Relaxed structures from a DFT study of Sb on Zn's site in MgZn7Se8 (F-43m)

They can include metastable forms and reference structures, such as a clean host or a free molecule. Learned potentials proposed many of the starting structures, and made any amorphous part.

A periodic cell (Mg8SbSe64Zn55, charge +3), relaxed in r2SCAN with forces of up to 0.16 eV/Å left:
128
Lattice="-11.4043 0 11.4043 0 11.4043 11.4043 -11.4043 11.4043 0" pbc="T T T"
Zn -2.824 2.825 0.03
Mg -5.7 5.699 0.047
Zn -8.578 8.579 0.03
Mg -11.403 11.4 0.001
Zn -2.826 0.03 2.827
Zn -0.03 2.825 2.825
Zn -11.374 8.578 2.827
Zn -8.579 11.375 2.825
Zn -5.7 2.86 2.862
Zn -8.546 5.707 2.86
Zn -2.86 5.701 2.862
Zn -5.706 8.546 2.86
Se -4.277 4.276 4.279
Se -7.127 7.126 4.279
Se -9.976 9.976 4.284
Se -12.832 12.832 4.283
Zn -14.14 8.668 5.589
Zn -8.669 14.138 5.587
Mg -5.7 0.043 5.702
Zn -8.544 2.861 5.705
Zn -2.86 2.86 5.701
Mg -11.358 5.7 5.703
Zn -5.702 5.704 5.703
Mg -0.044 5.699 5.702
Zn -8.546 8.546 5.7
Zn -2.859 8.546 5.707
Zn -11.404 11.407 5.683
Mg -5.701 11.355 5.704
Se -7.127 4.277 7.128
Se -4.277 7.126 7.129
Se -12.823 9.986 7.149
Se -9.937 7.162 7.165
Se -7.164 9.934 7.165
Se -9.984 12.824 7.15
Se -15.646 12.871 7.164
Se -12.873 15.644 7.165
Zn -5.705 2.861 8.545
Zn -8.544 5.701 8.545
Zn -2.859 5.707 8.547
Zn -5.699 8.546 8.547
Zn -11.373 8.553 8.547
Zn -8.549 11.376 8.549
Zn -8.578 0.03 8.578
Zn -11.374 2.825 8.58
Zn -0.029 8.579 8.578
Zn -14.259 11.438 8.552
Zn -2.824 11.375 8.58
Zn -11.435 14.263 8.553
Zn -14.134 5.588 8.675
Zn -17.221 8.674 8.675
Zn -5.585 14.137 8.672
Zn -8.671 17.223 8.672
Se -7.163 7.162 9.938
Se -9.949 9.95 9.95
Se -15.644 15.644 9.936
Se -9.975 4.281 9.976
Se -12.82 7.151 9.99
Se -15.66 9.989 9.991
Se -4.282 9.975 9.977
Se -18.527 12.832 9.976
Se -7.149 12.823 9.987
Se -12.858 12.859 9.954
Se -9.985 15.662 9.987
Se -12.831 18.525 9.977
Zn -8.579 2.826 11.375
Zn -11.405 5.678 11.405
Mg -5.701 5.7 11.36
Zn -14.263 8.553 11.438
Zn -8.547 8.553 11.373
Zn -2.826 8.578 11.374
Zn -17.128 11.409 11.408
Mg -11.405 11.402 11.406
Zn -5.68 11.406 11.405
Zn -14.258 14.263 11.378
Zn -8.553 14.263 11.436
Zn -11.407 17.125 11.408
Se -12.833 4.281 12.835
Se -9.989 7.151 12.821
Se -18.526 9.974 12.834
Se -7.148 9.987 12.823
Se -15.661 12.826 12.828
Se -4.281 12.832 12.834
Se -18.57 15.644 12.823
Se -12.828 15.664 12.829
Se -9.975 18.525 12.833
Se -15.647 18.567 12.823
Se -15.646 7.162 12.874
Se -12.862 9.95 12.862
Se -21.351 12.861 12.862
Se -9.952 12.86 12.859
Se -7.164 15.644 12.875
Se -12.864 21.347 12.865
Zn -8.674 5.589 14.135
Zn -5.588 8.669 14.139
Zn -17.223 14.141 14.142
Zn -14.143 17.224 14.144
Zn -11.438 8.553 14.263
Zn -14.262 11.377 14.262
Zn -8.551 11.439 14.26
Zn -11.377 14.263 14.258
Se -12.872 7.162 15.647
Se -15.644 9.933 15.646
Se -18.568 12.819 15.646
Se -7.163 12.871 15.647
Se -21.388 15.643 15.643
Se -15.637 15.625 15.641
Se -9.935 15.643 15.646
Se -18.599 18.587 15.616
Se -12.821 18.566 15.649
Se -15.645 21.387 15.646
Se -9.99 9.99 15.66
Se -12.825 12.825 15.662
Zn -11.407 11.409 17.13
Sb -17.105 17.132 17.101
Zn -8.674 8.675 17.22
Zn -14.139 14.139 17.224
Se -12.832 9.974 18.527
Se -9.975 12.832 18.528
Se -15.644 12.819 18.57
Se -18.573 15.625 18.581
Se -12.823 15.643 18.572
Se -21.389 18.567 18.566
Se -15.618 18.581 18.601
Se -18.567 21.386 18.568
Se -21.348 21.348 21.35
Se -12.86 12.86 21.353
Se -15.641 15.642 21.391
Se -18.565 18.566 21.392

A periodic cell (Mg8SbSe64Zn55, charge +1), relaxed in r2SCAN:
128
Lattice="-11.4043 0 11.4043 0 11.4043 11.4043 -11.4043 11.4043 0" pbc="T T T"
Mg -0.003 0 0.003
Zn -2.843 2.843 0.011
Mg -5.705 5.698 0.014
Zn -8.569 8.57 0.02
Zn -2.837 0.018 2.837
Zn -0.013 2.841 2.842
Zn -11.391 8.568 2.841
Zn -8.562 11.4 2.847
Zn -5.702 2.855 2.856
Zn -8.553 5.706 2.855
Zn -2.856 5.702 2.857
Zn -5.706 8.551 2.856
Se -4.277 4.274 4.279
Se -7.129 7.126 4.279
Se -9.975 9.976 4.277
Se -12.832 12.831 4.278
Mg -5.703 0.009 5.705
Zn -8.552 2.854 5.706
Zn -2.855 2.854 5.702
Mg -11.393 5.698 5.703
Zn -5.703 5.703 5.704
Mg -0.013 5.697 5.706
Zn -14.181 8.629 5.661
Zn -8.552 8.552 5.701
Zn -2.856 8.551 5.706
Zn -11.409 11.399 5.689
Mg -5.704 11.39 5.704
Zn -8.63 14.181 5.676
Se -7.129 4.275 7.131
Se -4.278 7.126 7.13
Se -12.811 9.995 7.144
Se -10.009 12.797 7.143
Se -9.944 7.158 7.161
Se -7.161 9.94 7.162
Se -15.65 12.865 7.162
Se -12.869 15.645 7.164
Zn -8.571 0.018 8.572
Zn -11.401 2.843 8.566
Zn -5.705 2.854 8.553
Zn -14.189 5.672 8.623
Zn -8.552 5.702 8.553
Zn -2.855 5.706 8.553
Zn -11.391 8.549 8.554
Zn -17.155 8.631 8.635
Zn -5.701 8.551 8.552
Zn -0.02 8.57 8.569
Zn -14.261 11.419 8.554
Zn -8.552 11.388 8.554
Zn -2.848 11.402 8.561
Zn -5.678 14.183 8.628
Zn -11.423 14.254 8.553
Zn -8.648 17.152 8.648
Se -7.159 7.157 9.945
Se -9.946 9.939 9.949
Se -12.864 12.856 9.949
Se -15.647 15.645 9.944
Se -9.979 4.273 9.979
Se -12.809 7.135 10.006
Se -15.669 9.995 10.005
Se -4.276 9.977 9.975
Se -18.535 12.831 9.982
Se -7.139 12.796 10.011
Se -10.011 15.661 10.013
Se -12.834 18.531 9.98
Zn -8.567 2.841 11.397
Zn -11.404 5.684 11.411
Mg -5.702 5.697 11.394
Zn -14.26 8.549 11.426
Zn -8.551 8.549 11.392
Zn -2.84 8.569 11.389
Zn -17.124 11.4 11.407
Mg -11.404 11.398 11.406
Zn -5.686 11.397 11.412
Zn -14.258 14.254 11.391
Zn -8.552 14.254 11.424
Zn -11.407 17.12 11.408
Se -12.835 4.273 12.836
Se -9.998 7.136 12.816
Se -18.536 9.977 12.84
Se -7.141 9.992 12.816
Se -15.668 12.796 12.806
Se -4.276 12.832 12.833
Se -12.802 15.661 12.805
Se -9.979 18.532 12.835
Se -15.643 18.569 12.847
Se -15.652 7.157 12.87
Se -12.863 9.94 12.866
Se -21.353 12.861 12.866
Se -9.947 12.855 12.866
Se -18.568 15.642 12.857
Se -7.163 15.646 12.87
Se -12.863 21.35 12.864
Zn -8.62 5.666 14.192
Zn -5.658 8.625 14.185
Zn -17.134 14.181 14.182
Zn -14.168 17.152 14.168
Zn -11.423 8.549 14.263
Zn -14.257 11.386 14.26
Zn -8.552 11.419 14.262
Zn -11.39 14.253 14.259
Se -15.489 15.515 15.485
Se -21.36 15.642 15.648
Se -9.943 15.645 15.649
Se -12.848 18.569 15.645
Se -18.664 18.677 15.554
Se -15.641 21.365 15.643
Se -12.868 7.156 15.654
Se -15.65 9.939 15.651
Se -9.998 9.991 15.672
Se -12.801 12.795 15.672
Se -18.565 12.858 15.651
Se -7.16 12.864 15.652
Zn -11.402 11.396 17.127
Zn -14.183 14.183 17.132
Sb -17.1 17.062 17.119
Zn -8.629 8.625 17.155
Se -12.839 9.976 18.537
Se -9.981 12.832 18.537
Se -15.651 12.86 18.564
Se -12.86 15.644 18.568
Se -21.371 18.569 18.575
Se -18.574 21.365 18.575
Se -18.735 15.514 18.729
Se -15.541 18.697 18.678
Se -12.866 12.861 21.353
Se -15.648 15.644 21.358
Se -18.574 18.569 21.371
Se -21.354 21.351 21.355

A periodic cell (Mg8SbSe64Zn55, charge -1), relaxed in r2SCAN:
128
Lattice="-11.4043 0 11.4043 0 11.4043 11.4043 -11.4043 11.4043 0" pbc="T T T"
Mg -0.013 0.01 0.009
Zn -8.584 8.595 0.036
Zn -2.854 0.012 2.858
Se -4.278 4.269 4.27
Se -7.141 7.122 4.267
Se -9.98 9.984 4.263
Se -12.826 12.839 4.276
Zn -5.715 5.694 5.695
Mg -0.002 5.707 5.708
Zn -14.094 8.604 5.653
Zn -8.57 8.553 5.697
Mg -17.087 11.392 5.712
Zn -11.384 11.423 5.695
Zn -14.268 14.244 5.713
Zn -8.578 14.203 5.67
Se -7.141 4.265 7.128
Se -4.282 7.122 7.124
Se -12.77 10.048 7.137
Se -9.987 12.818 7.129
Se -9.959 7.162 7.163
Se -7.168 9.945 7.157
Se -15.638 12.841 7.173
Se -12.867 15.644 7.156
Zn -0.016 8.554 8.549
Zn -17.119 14.227 8.544
Zn -11.44 14.221 8.546
Zn -8.587 0.046 8.595
Zn -14.131 5.693 8.574
Zn -8.566 5.702 8.555
Zn -11.419 8.563 8.561
Zn -5.711 8.554 8.553
Zn -14.328 11.318 8.625
Zn -8.556 11.406 8.555
Zn -5.679 14.215 8.59
Zn -14.265 17.096 8.557
Zn -8.682 17.084 8.658
Se -15.802 9.905 9.902
Se -9.94 9.948 9.949
Se -12.886 12.825 9.927
Se -15.66 15.632 9.939
Se -9.98 4.266 9.985
Se -12.776 7.136 10.043
Se -7.163 7.155 9.951
Se -4.278 9.98 9.976
Se -18.535 12.827 9.998
Se -7.13 12.812 10.001
Se -10.076 15.635 10.027
Se -12.843 18.536 9.977
Zn -14.327 8.627 11.316
Zn -17.044 11.349 11.344
Zn -14.26 2.873 11.395
Mg -17.095 5.707 11.396
Zn -11.383 5.7 11.42
Zn -8.554 8.559 11.404
Zn -2.858 8.555 11.411
Mg -11.417 11.398 11.397
Zn -5.697 11.412 11.402
Zn -14.259 14.225 11.387
Zn -19.947 14.258 11.41
Zn -8.566 14.258 11.401
Mg -17.104 17.1 11.414
Zn -11.436 17.113 11.423
Se -12.827 4.278 12.833
Se -9.981 7.131 12.826
Se -15.641 7.173 12.839
Se -12.889 9.931 12.825
Se -18.534 9.996 12.823
Se -7.13 10.005 12.812
Se -15.683 12.785 12.781
Se -4.271 12.839 12.826
Se -7.159 15.644 12.85
Se -12.83 15.657 12.799
Se -9.993 18.536 12.831
Se -21.353 12.868 12.864
Se -9.947 12.854 12.85
Se -18.559 15.637 12.872
Se -15.639 18.561 12.868
Se -12.871 21.358 12.867
Zn -14.268 5.714 14.24
Zn -8.568 5.685 14.226
Zn -17.122 8.544 14.224
Zn -11.442 8.554 14.215
Zn -5.666 8.611 14.202
Zn -14.262 11.393 14.223
Zn -17.037 14.232 14.227
Zn -11.423 14.237 14.235
Zn -8.567 17.097 14.24
Zn -11.405 19.958 14.248
Zn -11.403 2.859 14.256
Zn -19.947 11.41 14.251
Zn -8.563 11.412 14.255
Zn -5.716 14.251 14.253
Zn -14.265 17.032 14.25
Se -18.722 18.76 15.516
Se -12.863 7.155 15.641
Se -15.66 9.938 15.63
Se -10.075 10.033 15.63
Se -18.553 12.865 15.631
Se -15.63 15.601 15.581
Se -9.953 15.63 15.633
Se -12.839 18.54 15.6
Se -12.835 12.805 15.659
Se -7.154 12.845 15.652
Se -21.346 15.654 15.654
Se -15.621 21.343 15.661
Zn -14.274 14.266 17.023
Zn -14.264 8.555 17.09
Zn -8.68 8.678 17.08
Mg -17.107 11.406 17.102
Zn -11.438 11.428 17.109
Zn -8.564 14.241 17.099
Mg -11.41 17.099 17.102
Sb -17.365 17.587 17.615
Se -12.844 9.978 18.532
Se -9.999 12.834 18.536
Se -12.856 15.613 18.541
Se -18.672 21.446 18.526
Se -15.645 12.873 18.551
Se -21.361 18.576 18.567
Se -18.77 15.483 18.758
Se -15.243 18.9 18.845
Zn -17.716 19.428 19.427
Zn -14.265 11.418 19.95
Zn -11.412 14.261 19.953
Se -15.633 15.673 21.324
Se -12.87 12.869 21.353
Se -18.676 18.518 21.441
Se -21.375 21.358 21.355

A periodic cell (Mg8SbSe64Zn55, atomic moments summing to 0.5 μB), relaxed in r2SCAN:
128
Lattice="-11.4043 0 11.4043 0 11.4043 11.4043 -11.4043 11.4043 0" pbc="T T T"
Mg -5.7 5.698 0.004
Zn -8.567 8.553 0.013
Zn -2.854 0.003 2.853
Zn -5.706 2.854 2.854
Zn -8.551 5.7 2.853
Zn -2.854 5.701 2.854
Zn -5.705 8.552 2.853
Zn -8.564 11.397 2.855
Zn -11.411 14.247 2.853
Se -4.279 4.274 4.279
Se -7.128 7.124 4.28
Se -9.979 9.967 4.278
Se -12.837 12.83 4.277
Zn -8.555 2.85 5.705
Zn -2.854 2.854 5.705
Zn -5.704 5.702 5.704
Mg -0.003 5.698 5.702
Zn -14.197 8.619 5.716
Zn -8.552 8.552 5.706
Zn -2.852 8.551 5.705
Mg -17.11 11.402 5.707
Zn -11.374 11.435 5.691
Mg -5.701 11.397 5.703
Zn -8.53 14.28 5.749
Se -7.13 4.273 7.131
Se -4.279 7.124 7.129
Se -12.777 10.029 7.137
Se -9.969 12.838 7.13
Se -9.946 7.155 7.161
Se -7.161 9.942 7.162
Se -15.651 12.862 7.162
Se -12.865 15.646 7.161
Zn -8.535 17.063 8.535
Zn -8.573 0.011 8.572
Zn -11.407 2.84 8.567
Zn -5.706 2.85 8.555
Zn -14.202 5.657 8.644
Zn -8.556 5.701 8.556
Zn -2.853 5.7 8.551
Zn -11.394 8.557 8.554
Zn -5.706 8.552 8.552
Zn -0.014 8.554 8.568
Zn -14.251 11.416 8.554
Zn -8.55 11.413 8.55
Zn -2.854 11.399 8.564
Zn -11.398 14.258 8.551
Zn -17.18 8.622 8.668
Se -7.161 7.155 9.947
Se -9.939 9.951 9.941
Se -12.853 12.863 9.942
Se -15.649 15.644 9.945
Se -9.98 4.268 9.979
Se -12.799 7.133 10.009
Se -15.672 10.006 10.011
Se -4.277 9.968 9.979
Se -18.538 12.83 9.983
Se -7.129 12.838 9.969
Se -9.97 15.675 9.971
Se -12.841 18.53 9.982
Zn -8.569 2.839 11.405
Zn -11.41 5.683 11.41
Zn -14.258 8.549 11.416
Zn -2.859 8.549 11.409
Zn -8.554 8.557 11.394
Zn -17.122 11.397 11.409
Mg -11.402 11.4 11.404
Zn -5.691 11.435 11.374
Zn -2.853 14.248 11.41
Zn -14.25 14.253 11.395
Zn -8.55 14.258 11.398
Mg -17.109 17.099 11.405
Zn -11.373 17.118 11.374
Mg -11.411 22.8 11.412
Se -12.838 4.265 12.838
Se -10.008 7.133 12.801
Se -18.542 9.97 12.839
Se -7.135 10.028 12.779
Se -15.672 12.791 12.796
Se -4.277 12.831 12.837
Se -12.775 15.671 12.776
Se -9.981 18.53 12.842
Se -15.653 7.154 12.869
Se -12.861 9.942 12.862
Se -21.36 12.852 12.868
Se -9.941 12.864 12.854
Se -18.576 15.636 12.859
Se -7.161 15.646 12.865
Se -15.655 18.558 12.873
Se -12.869 21.342 12.87
Zn -8.646 5.654 14.202
Zn -5.716 8.616 14.198
Zn -17.165 14.146 14.191
Zn -11.394 14.253 14.25
Zn -14.195 17.088 14.194
Zn -11.417 8.549 14.259
Zn -14.257 11.392 14.258
Zn -8.554 11.415 14.252
Zn -11.41 19.952 14.263
Se -15.454 15.371 15.448
Se -18.812 18.752 15.491
Se -12.868 7.154 15.654
Se -15.651 9.937 15.652
Se -10.01 10.005 15.673
Se -18.59 12.842 15.666
Se -12.795 12.791 15.673
Se -7.161 12.862 15.652
Se -21.364 15.622 15.662
Se -9.944 15.644 15.65
Se -12.874 18.557 15.656
Se -15.65 21.347 15.65
Sb -16.671 17.518 16.678
Zn -11.409 11.397 17.123
Mg -11.404 17.099 17.11
Zn -8.667 8.621 17.179
Zn -14.194 14.151 17.159
Se -12.839 9.97 18.543
Se -9.983 12.831 18.539
Se -18.536 15.687 18.534
Se -15.664 12.845 18.589
Se -12.861 15.637 18.574
Se -21.375 18.547 18.597
Se -18.583 21.364 18.583
Se -15.486 18.761 18.816
Zn -17.152 14.282 19.932
Se -12.867 12.852 21.361
Se -15.661 15.625 21.363
Se -18.596 18.546 21.376
Se -21.36 21.345 21.361

A periodic cell (Mg8SbSe64Zn55, charge +2, atomic moments summing to 0.7 μB), relaxed in r2SCAN:
128
Lattice="-11.4043 0 11.4043 0 11.4043 11.4043 -11.4043 11.4043 0" pbc="T T T"
Zn -2.831 2.829 0.022
Mg -5.702 5.697 0.025
Zn -8.574 8.572 0.023
Zn -2.832 0.022 2.831
Zn -0.023 2.829 2.83
Zn -11.383 8.572 2.832
Zn -8.574 11.381 2.831
Zn -5.701 2.856 2.857
Zn -8.549 5.705 2.856
Zn -2.859 5.701 2.857
Zn -5.706 8.547 2.856
Se -4.278 4.275 4.277
Se -7.128 7.124 4.277
Se -9.977 9.973 4.278
Se -12.834 12.83 4.278
Zn -14.161 8.646 5.626
Zn -8.646 14.161 5.63
Mg -5.702 0.02 5.702
Zn -8.548 2.857 5.703
Zn -2.859 2.857 5.699
Mg -11.381 5.697 5.702
Zn -5.703 5.703 5.701
Mg -0.025 5.697 5.702
Zn -8.549 8.547 5.699
Zn -2.858 8.547 5.704
Zn -11.407 11.403 5.681
Mg -5.702 11.375 5.702
Se -7.128 4.275 7.126
Se -4.278 7.125 7.127
Se -12.817 9.991 7.145
Se -9.995 12.813 7.143
Se -9.941 7.159 7.16
Se -7.163 9.936 7.161
Se -15.649 12.867 7.159
Se -12.872 15.645 7.161
Zn -5.705 2.857 8.545
Zn -8.548 5.701 8.546
Zn -2.858 5.705 8.547
Zn -5.701 8.547 8.547
Zn -11.381 8.551 8.547
Zn -14.259 11.431 8.55
Zn -8.553 11.381 8.548
Zn -8.574 0.023 8.573
Zn -11.383 2.83 8.573
Zn -14.164 5.627 8.646
Zn -0.024 8.572 8.573
Zn -2.832 11.382 8.573
Zn -5.632 14.161 8.644
Zn -11.431 14.258 8.55
Zn -8.65 17.179 8.649
Zn -17.184 8.647 8.65
Se -7.161 7.158 9.939
Se -9.948 9.945 9.946
Se -12.861 12.858 9.949
Se -15.648 15.645 9.937
Se -9.976 4.276 9.975
Se -12.817 7.143 9.993
Se -15.665 9.992 9.993
Se -4.28 9.973 9.975
Se -18.531 12.83 9.975
Se -7.146 12.813 9.993
Se -9.995 15.662 9.993
Se -12.833 18.527 9.976
Zn -8.575 2.83 11.381
Zn -11.407 5.679 11.403
Mg -5.703 5.697 11.379
Zn -8.551 8.55 11.377
Zn -14.262 8.552 11.429
Zn -2.832 8.572 11.381
Zn -17.128 11.404 11.404
Mg -11.405 11.401 11.404
Zn -5.683 11.404 11.403
Zn -14.259 14.259 11.379
Zn -8.554 14.26 11.428
Zn -11.406 17.123 11.404
Mg -11.404 22.803 11.405
Se -12.834 4.276 12.833
Se -9.995 7.142 12.814
Se -18.531 9.973 12.833
Se -7.147 9.992 12.814
Se -15.666 12.814 12.815
Se -4.28 12.83 12.833
Se -18.572 15.64 12.838
Se -12.817 15.662 12.815
Se -9.977 18.527 12.832
Se -15.645 18.566 12.836
Se -15.649 7.159 12.869
Se -12.863 9.946 12.862
Se -21.352 12.858 12.861
Se -9.95 12.86 12.86
Se -7.163 15.645 12.87
Se -12.864 21.347 12.863
Zn -8.648 5.627 14.161
Zn -5.629 8.646 14.157
Zn -17.181 14.161 14.164
Zn -14.163 17.179 14.159
Zn -11.432 8.551 14.259
Zn -14.261 11.381 14.258
Zn -8.552 11.432 14.258
Zn -11.382 14.26 14.256
Se -12.87 7.158 15.649
Se -15.648 9.936 15.647
Se -18.57 12.834 15.644
Se -7.16 12.867 15.649
Se -21.374 15.639 15.642
Se -15.564 15.561 15.562
Se -9.939 15.645 15.646
Se -18.649 18.646 15.564
Se -12.839 18.565 15.643
Se -15.644 21.37 15.641
Se -9.995 9.992 15.663
Se -12.817 12.814 15.664
Zn -11.407 11.405 17.126
Sb -17.108 17.106 17.106
Zn -8.652 8.647 17.181
Zn -14.166 14.162 17.178
Se -12.834 9.973 18.53
Se -9.976 12.83 18.529
Se -15.644 12.835 18.57
Se -12.84 15.639 18.57
Se -21.377 18.566 18.569
Se -15.566 18.647 18.649
Se -18.571 21.371 18.57
Se -18.651 15.561 18.65
Se -21.35 21.347 21.35
Se -12.861 12.858 21.352
Se -15.643 15.638 21.374
Se -18.57 18.565 21.377

A periodic cell (Mg8SbSe64Zn55, charge -1), relaxed in r2SCAN:
128
Lattice="-11.4043 0 11.4043 0 11.4043 11.4043 -11.4043 11.4043 0" pbc="T T T"
Mg -0.012 0.009 0.01
Zn -8.593 8.585 0.035
Zn -2.852 0.008 2.85
Zn -11.404 14.261 2.86
Se -4.27 4.28 4.269
Se -7.124 7.138 4.267
Se -9.986 9.977 4.266
Se -12.832 12.828 4.275
Mg -5.705 0.008 5.705
Zn -5.696 5.714 5.694
Zn -14.192 8.597 5.664
Zn -8.556 8.565 5.695
Zn -11.413 11.393 5.703
Zn -8.582 14.124 5.674
Zn -14.241 14.271 5.707
Mg -11.39 17.088 5.712
Se -7.125 4.283 7.124
Se -4.267 7.138 7.123
Se -12.815 9.994 7.134
Se -10.036 12.782 7.139
Se -9.949 7.163 7.155
Se -7.162 9.949 7.161
Se -15.643 12.871 7.154
Se -12.843 15.637 7.173
Zn -2.821 5.72 8.542
Zn -8.555 0.029 8.553
Zn -5.69 2.865 8.554
Zn -14.21 5.685 8.592
Zn -8.555 5.711 8.554
Zn -11.401 8.559 8.554
Zn -5.698 8.564 8.555
Zn -0.036 8.585 8.591
Zn -8.555 11.42 8.555
Zn -14.217 11.453 8.552
Zn -5.683 14.13 8.578
Zn -11.321 14.326 8.63
Zn -17.08 8.702 8.665
Se -7.155 7.162 9.949
Se -9.944 9.942 9.946
Se -12.828 12.888 9.935
Se -15.633 15.662 9.937
Se -9.903 15.792 9.902
Se -9.981 4.277 9.979
Se -12.809 7.131 10.003
Se -4.268 9.978 9.984
Se -15.628 10.083 10.033
Se -18.534 12.847 9.98
Se -7.139 12.782 10.038
Se -12.824 18.534 9.996
Zn -8.631 14.327 11.321
Zn -11.342 17.036 11.341
Zn -8.552 2.863 11.415
Zn -11.404 5.701 11.408
Zn -14.256 8.566 11.404
Zn -8.553 8.559 11.402
Zn -17.115 11.437 11.425
Mg -11.398 11.414 11.399
Zn -5.704 11.392 11.413
Zn -14.226 14.268 11.389
Zn -2.865 14.262 11.398
Mg -17.101 17.103 11.413
Mg -5.711 17.09 11.391
Zn -14.254 19.948 11.406
Se -12.832 4.271 12.829
Se -9.998 7.131 12.814
Se -15.648 7.157 12.847
Se -18.537 9.994 12.833
Se -7.131 9.989 12.82
Se -15.66 12.829 12.797
Se -4.277 12.829 12.831
Se -9.934 12.887 12.83
Se -7.174 15.639 12.843
Se -12.784 15.685 12.784
Se -9.997 18.534 12.823
Se -12.855 9.945 12.856
Se -21.354 12.868 12.866
Se -18.555 15.639 12.871
Se -15.632 18.557 12.864
Se -12.869 21.351 12.867
Zn -14.25 5.718 14.249
Zn -8.592 5.677 14.211
Zn -17.098 8.566 14.241
Zn -5.665 8.589 14.201
Zn -14.236 11.429 14.235
Zn -8.551 11.452 14.216
Zn -11.391 14.267 14.225
Zn -5.709 14.272 14.24
Zn -14.226 17.041 14.225
Zn -8.544 17.124 14.224
Zn -11.404 8.565 14.255
Zn -19.956 11.407 14.256
Zn -17.026 14.263 14.252
Zn -11.409 19.946 14.251
Se -18.751 18.769 15.489
Se -12.846 7.156 15.649
Se -15.63 9.954 15.63
Se -10.032 10.081 15.628
Se -18.538 12.847 15.607
Se -7.154 12.871 15.643
Se -15.584 15.628 15.574
Se -9.938 15.662 15.632
Se -12.865 18.556 15.632
Se -15.648 21.358 15.649
Se -12.801 12.833 15.661
Se -21.331 15.627 15.661
Zn -14.261 14.271 17.023
Zn -14.241 8.566 17.096
Zn -8.665 8.7 17.08
Mg -17.101 11.406 17.101
Zn -11.427 11.439 17.112
Zn -8.555 14.269 17.092
Mg -11.413 17.104 17.101
Sb -17.563 17.402 17.58
Se -12.834 9.995 18.535
Se -9.982 12.848 18.533
Se -15.611 12.851 18.538
Se -21.434 18.677 18.515
Se -12.876 15.643 18.553
Se -18.573 21.379 18.572
Se -15.474 18.788 18.756
Se -18.87 15.276 18.859
Zn -19.382 17.767 19.385
Zn -14.259 11.41 19.953
Zn -11.419 14.269 19.953
Se -15.664 15.633 21.327
Se -12.868 12.869 21.353
Se -18.514 18.679 21.435
Se -21.356 21.378 21.354

A periodic cell (Mg4SbSe32Zn27, charge -1), relaxed in r2SCAN:
64
Lattice="0 11.4043 0 -11.4043 0 0 0 0 11.4043" pbc="T T T"
Mg -0.001 0.004 0.013
Zn -2.839 2.828 0.038
Zn -11.376 5.72 0.028
Mg -5.71 5.708 0.018
Zn -8.574 8.579 0.023
Zn -2.863 8.552 0.032
Se -4.286 1.374 1.389
Se -9.942 1.476 1.444
Se -1.377 4.273 1.394
Se -10.002 7.164 1.43
Se -7.138 10.004 1.412
Se -7.209 4.269 1.453
Se -4.271 7.185 1.476
Se -1.473 9.965 1.475
Zn -5.791 2.777 2.738
Zn -2.821 5.721 2.774
Zn -8.583 11.395 2.83
Zn -2.86 0.019 2.884
Zn -0.028 2.825 2.859
Zn -8.564 5.795 2.876
Zn -5.802 8.538 2.886
Zn -0.033 8.562 2.863
Se -4.033 3.952 3.925
Se -7.187 1.446 4.237
Se -9.976 4.257 4.204
Se -4.255 9.934 4.236
Se -1.412 1.409 4.308
Se -7.205 7.175 4.261
Se -1.484 7.151 4.253
Se -10.015 10.004 4.252
Zn -8.661 2.813 5.643
Zn -8.579 8.565 5.618
Mg -11.394 5.705 5.711
Zn -2.829 8.602 5.706
Mg -5.711 11.385 5.699
Zn -0.001 11.402 5.685
Zn -2.884 2.873 5.793
Sb -5.142 5.159 6.175
Se -10.005 1.396 7.132
Se -7.204 9.957 7.149
Se -1.386 10.001 7.137
Se -4.217 1.373 7.175
Se -1.417 4.25 7.199
Se -9.975 7.217 7.156
Se -7.427 4.104 7.306
Se -4.062 7.392 7.431
Zn -5.578 2.951 8.454
Zn -8.526 0.042 8.572
Zn -11.374 2.846 8.575
Zn -2.799 5.686 8.64
Zn -8.658 5.773 8.593
Zn -0.001 8.581 8.585
Zn -5.771 8.654 8.617
Zn -2.833 11.36 8.585
Se -7.075 1.458 9.956
Se -1.452 1.457 9.951
Se -4.211 4.249 10.016
Se -9.996 4.283 10.016
Se -7.185 7.176 9.961
Se -1.375 7.155 10.047
Se -9.93 9.98 9.952
Se -4.279 10 10.029
Zn -5.731 0.011 11.384
Zn -8.528 2.842 11.374

A periodic cell (Mg4SbSe32Zn27, atomic moments summing to 0.5 μB), relaxed in r2SCAN:
64
Lattice="0 11.4043 0 -11.4043 0 0 0 0 11.4043" pbc="T T T"
Zn -11.377 5.73 0.022
Zn -8.591 8.577 0.019
Zn -2.877 8.576 0.014
Zn -5.736 11.392 0.024
Se -4.28 1.397 1.37
Se -9.961 1.469 1.445
Se -7.207 4.263 1.431
Se -1.4 4.287 1.372
Se -9.991 7.151 1.445
Se -7.15 9.977 1.434
Se -4.27 7.183 1.458
Se -1.473 9.961 1.458
Zn -5.799 2.761 2.711
Zn -0.028 2.853 2.824
Zn -2.822 5.728 2.77
Zn -8.588 11.395 2.831
Zn -2.881 11.402 2.846
Zn -8.562 5.74 2.873
Zn -5.772 8.528 2.88
Zn -0.032 8.563 2.853
Se -4.095 4 3.955
Se -7.197 1.461 4.221
Se -9.988 4.258 4.216
Se -1.504 7.174 4.245
Se -4.274 9.955 4.232
Se -1.386 1.376 4.25
Se -7.172 7.133 4.282
Se -9.986 9.972 4.261
Zn -8.655 2.813 5.639
Mg -5.723 0.014 5.693
Zn -2.805 2.784 5.673
Mg -0.02 5.718 5.697
Zn -8.566 8.541 5.672
Zn -2.813 8.663 5.69
Zn -11.37 11.397 5.681
Sb -5.215 5.328 6.085
Se -10.02 1.438 7.129
Se -4.264 1.478 7.147
Se -1.502 4.269 7.144
Se -7.211 9.984 7.149
Se -1.4 10.054 7.135
Se -9.99 7.198 7.156
Se -7.35 4.136 7.275
Se -4.089 7.46 7.41
Zn -0.037 2.881 8.539
Zn -8.589 0.029 8.553
Zn -2.878 0.03 8.556
Zn -5.727 2.811 8.6
Zn -2.804 5.741 8.631
Zn -8.654 5.774 8.596
Zn -0.029 8.588 8.562
Zn -5.801 8.695 8.643
Se -1.478 1.488 9.936
Se -4.266 4.268 9.933
Se -9.961 9.967 9.946
Se -7.157 1.405 10.009
Se -10.018 4.29 9.979
Se -7.198 7.19 9.955
Se -1.387 7.165 10.04
Se -4.287 10.041 10.018
Mg -0.025 0.019 11.395
Zn -8.588 2.862 11.385
Zn -2.876 2.877 11.393
Mg -5.721 5.721 11.402
